| Crystal | Space group | System | Theory | Result |
|---|---|---|---|---|
| Cu2Fe2Ge4O13 | P21/m | - | r²SCAN+U | stiffness matrix element C11 141 GPa; stiffness matrix element C12 55.4 GPa; stiffness matrix element C13 72.5 GPa; stiffness matrix element C22 114 GPa; stiffness matrix element C23 73.3 GPa; stiffness matrix element C33 287 GPa |
| CsKSe | Pnma | - | r²SCAN+rVV10 | splitting of the top two valence bands 0.00 eV |
| SrCuInP2 | C2/m | - | HSE06 | theoretical lowest direct bandgap 1.18 eV; bandgap calculated with spin–orbit coupling (SOC) 0.91 eV |
| IrPt | P4/nmm | 193Ir nuclear gamma resonance (NGR) spectrum | r²SCAN | isomeric shift of iridium referred to Ir metal -0.10 mm/s |
| Ca2MgScS4 | P2/m | - | r²SCAN | hyperbolic bandwidth 0.21 eV; average interband contribution to Im(ε) in the 800–2500 nm range 0.59 |
| CaSc4Ag5 | P4/mmm | - | r²SCAN | bulk modulus K 75 GPa |
| B2 ScZn | Pm-3m | - | r²SCAN | bare plasma frequency ω_pl 4.78 eV; root-mean-square Fermi velocity 4.69 ×10⁵ m/s; ρλ 10.7 ×10⁻¹⁶ Ω m² |
| Y3ZrP4 | Cmmm | - | r²SCAN | stiffness matrix element C11 193 GPa; stiffness matrix element C12 33.2 GPa; stiffness matrix element C13 81.2 GPa; stiffness matrix element C22 245 GPa; stiffness matrix element C23 32.2 GPa; stiffness matrix element C33 192 GPa |
| Ti5MnIr4 | P4/mmm | 193Ir nuclear gamma resonance (NGR) spectrum | r²SCAN | average Mössbauer isomer shift (IS) referenced to iridium metal 1.27 mm/s |
| C11H12Cl2 | P-1 | - | r²SCAN+rVV10 | stiffness matrix element C24 -2.7 GPa; stiffness matrix element C25 -0.8 GPa; stiffness matrix element C26 1.9 GPa; stiffness matrix element C34 -1.6 GPa; stiffness matrix element C35 -3.7 GPa; stiffness matrix element C36 1.5 GPa |
| CaFeCoSi2 | I-4m2 | - | r²SCAN | formation energy -0.42 eV/atom |
| LaAcInN3 | P21/m | - | r²SCAN | non-SOC r2SCAN band gap 1.24 eV |
| FeMoSbO6 | P42nm | - | r²SCAN+U | energy separation to the next valence band of the same spin 0.00 eV |
| Y2Au3Ga6 | P-62m | - | r²SCAN | bandgap calculated with spin–orbit coupling (SOC) 0.00 eV |
| erlichmanite (osmium(IV) sulfide) | - | - | r²SCAN + spin-orbit coupling | spin splitting of the valence band 0.00 meV; valence-band spin-splitting coefficient α 0.00 eV Å; spin splitting of the conduction band 0.00 meV; SOC-induced spin-splitting parameter α (conduction band) 0.00 eV Å |
| Rb2SnTe2S | P-1 | - | r²SCAN+rVV10 | electron effective mass along an axis tilted 22 degrees from [01−1] 0.47 m₀; CB effective mass m_e* at 26° from the a* direction 0.90 m₀; electron effective mass along an axis tilted 9 degrees from [101] 1.2 m₀ |